* Sn3Ge7Si2 (Cm), +2% biaxial strain in the (010) plane: GFN1-xTB (tight binding) elastic strain energy 6.879 meV atom⁻¹, average in-plane normal stress (+ tensile, − compressive) 1.946 GPa
* AlB₆As₇ (R3): r2SCAN θ_D from the mean sound velocity 628.9 K
* ordered Sr₀.₅Ca₀.₅InAlTe₄ (P422): r2SCAN elastic stiffness constant C13 12.79 GPa, elastic stiffness constant C33 67.63 GPa, elastic stiffness constant C44 13.75 GPa, Poisson's ratio from the Hill-averaged bulk and shear moduli 0.263, polycrystalline longitudinal sound velocity 3.033 km s⁻¹, v_t (polycrystal) 1.720 km s⁻¹
* Ba₂AuS₂Br (R3̄m): r2SCAN mass per unit volume 4.497 g/cm³, mean NN distance 2.748 Å, cell length a 5.061 Å, unit-cell edge length c 30.75 Å, average first-shell bond length around the S site 2.287 Å
* Ba₂CaRuSe₆ (I4/m), (001) in-plane biaxial strain of +2.4%, no out-of-plane cell relaxation: SOGGA net magnetic moment μ 0.11 μ_B/atom
* Ba₂AlTaO₆ (Fm3̄m): MACE-MPA-0+D3(BJ) (machine-learned potential) V/N 12.8 A^3/atom
* SrZnO₂ (Cmcm): HSE06 (remark: doubtful: it includes the strain energy of another functional's geometry) enthalpy of formation -2.15 eV per atom
* La₃Zn₂Ga₂ (C2/m): r2SCAN density of electronic states g(E) within roughly 0.2 eV on either side of the Fermi level 0.628 states/eV per atom